DFT results

D019 GaFe3, under uniaxial strain of +2% in the [0001] direction; DFT-PBEsol; average lateral strain -0.384 %
IrAgCu2Al4 intermetallic (P3m1, no. 156), under uniaxial strain of -1.6% in the [0001] direction; DFT-r2SCAN; average lateral strain 0.327 %
neptunium rhodium germanide NpRh2Ge2 (I4/mmm, no. 139), under uniaxial strain of +4.5% in the [001] direction; DFT-PBEsol; average lateral strain -1.227 %
PdIn5 intermetallic (P4/mmm, no. 123), under uniaxial strain of +0.75% in the [110] direction; DFT-r2SCAN; average lateral strain -0.276 %
Te2Se (P63mc), -1.5% uniaxial strain along [0001]; HSE06+D3; average lateral strain 0.176 %
zirconium molybdenum chromium carbide Zr2Mo2CrC5 (R3m, no. 160), under uniaxial strain of +2% in the [0001] direction; DFT-r2SCAN; average lateral strain -0.485 %
TiTa2Mo5 intermetallic (I4/mmm, no. 139), under uniaxial strain of -0.8% in the [110] direction; DFT-r2SCAN; average lateral strain 0.316 %
hafnium scandium gallium nitride Hf4ScGaN2 (P-6m2, no. 187), under uniaxial strain of +1% in the [1-100] direction; DFT-r2SCAN; average lateral strain -0.235 %
Co6PtPd (P4/mmm), +2.4% uniaxial strain along [110]; DFT-PBEsol; average lateral strain -0.664 %
MgCd5Se4Te2 (P3m1, no. 156), under uniaxial strain of +1.6% in the [11-20] direction; DFT-HSE06; average lateral strain -0.551 %
iron nickel germanide FeNi6Ge (P4/mmm, no. 123), under uniaxial strain of -0.8% in the [001] direction; DFT-PBEsol; average lateral strain 0.301 %
MoIr3 (P63/mmc), +1.5% uniaxial strain along [1-100]; DFT-r2SCAN; average lateral strain -0.354 %